First-principles data

Compound  Symmetry  System  Method  Remark  Result  experiment
anatase TiO2  I41/amd  under biaxial strain of +2.4% in the (001) plane, other dimensions fixed  GFN1-xTB (tight binding)  doubtful  direction-averaged hole mass mh (harmonic mean) 1.234 mₑ  unstrained TiO2 (anatase, I41/amd): hole mass 0.8 m_e (298 K)
Ag2SnCl6  Fm-3m  -  PBEsol  -  direction-averaged hole mass mh (harmonic mean) 1.221 mₑ  -
Y2O3  P21/m  +1.5% biaxial strain in the (010) plane  r2SCAN  -  direction-averaged hole mass mh (harmonic mean) 1.278 mₑ; E(ε) − E(0) 6.143 meV per atom; average in-plane stress (tensile positive) 4.957 GPa  -
KLaSn2O6  P4/mmm  -  r2SCAN+rVV10  doubtful  direction-averaged hole mass mh (harmonic mean) 2.018 mₑ  -
NaMnAs  P4/nmm  (110) in-plane biaxial strain of +2.4%  LDA  doubtful: the gap is so narrow that the bands may be inverted  direction-averaged hole mass mh (harmonic mean) 0.343 mₑ  -
In2Al2P3As  R3m  (0001) in-plane biaxial strain of -3.6%  RPBE  -  direction-averaged hole mass mh (harmonic mean) 0.253 mₑ  -
Cu2AlGaO4  P-3m1  -  PBE+U  doubtful  direction-averaged hole mass mh (harmonic mean) 2.630 mₑ  -
InScZnO4  R3m  (0001) in-plane biaxial strain of +2%  PBEsol  -  direction-averaged hole mass mh (harmonic mean) 0.677 mₑ  -